Simulation summary

Task: estimate the rev-vdW-DF2 result for ZrTaSnS6 in Cm ((001) in-plane biaxial strain of -1%).
Answer: V/N 22 A^3/atom

Q: What does rigid-ion Morse (force field) give for BaSr2Ti3O9 in P-3m1 ([11-20] axis strained by +2.4%, remaining dimensions unchanged)?
A: The E(ε) − E(0) is 6.549 meV per atom and the axial stress under uniaxial loading (tensile positive) is 6.918 GPa.